Calculated properties

| Crystal | Space group | Method | Result |
|---|---|---|---|
| orthorhombic Pt₂IrSc₅ | Pbam | r²SCAN | resistivity times mean free path along worst axis 31.6 ×10⁻¹⁶ Ω m² |
| La3Au2Sn4 | C2/m | r²SCAN | resistivity times mean free path along worst axis 34.3 ×10⁻¹⁶ Ω m² |
| LaScTe2 | R-3m | r²SCAN+rVV10 | resistivity times mean free path along worst axis 15.5 ×10⁻¹⁶ Ω m² |
| tetragonal Sn₂Au₄K | I4̄c2 | r²SCAN | resistivity times mean free path along worst axis 23.9 ×10⁻¹⁶ Ω m² |
| NiCuSb4 | P21/c | r²SCAN | resistivity times mean free path along worst axis 15.6 ×10⁻¹⁶ Ω m² |
| Sc3Si5 | Fdd2 | r²SCAN | resistivity times mean free path along worst axis 30.6 ×10⁻¹⁶ Ω m² |
| trigonal Au₂YBaGe₂ | P3̄m1 | r²SCAN | resistivity times mean free path along worst axis 23.6 ×10⁻¹⁶ Ω m² |
| orthorhombic Sn₃Au₈La₃ | Immm | r²SCAN | resistivity times mean free path along worst axis 29.8 ×10⁻¹⁶ Ω m² |
| VIrSi | Pnma | r²SCAN | resistivity times mean free path along worst axis 356 ×10⁻¹⁶ Ω m² |
| monoclinic CoTiSi | P2₁/m | r²SCAN | resistivity times mean free path along worst axis 87.7 ×10⁻¹⁶ Ω m²; spin polarisation of current 9 % |
| orthorhombic AgRh₅Sc₆ | Immm | r²SCAN | resistivity times mean free path along worst axis 19.9 ×10⁻¹⁶ Ω m² |
| PuAu2Zn3 | P6/mmm | r²SCAN | resistivity times mean free path along worst axis 15.4 ×10⁻¹⁶ Ω m²; spin polarisation of current -61 % |
| tetragonal Rh₁₂NiMn₃ | P4/mmm | r²SCAN | resistivity times mean free path along worst axis 11.0 ×10⁻¹⁶ Ω m²; spin polarisation of current -1 % |
| tetragonal SnAu₁₄Ag | P4/mmm | r²SCAN | resistivity times mean free path along worst axis 11.7 ×10⁻¹⁶ Ω m² |
| Hf4Ni2SbP | Pm | r²SCAN | resistivity times mean free path along worst axis 50.1 ×10⁻¹⁶ Ω m² |
| tetragonal Ga₂InSc | P4/mmm | r²SCAN | resistivity times mean free path along worst axis 13.0 ×10⁻¹⁶ Ω m² |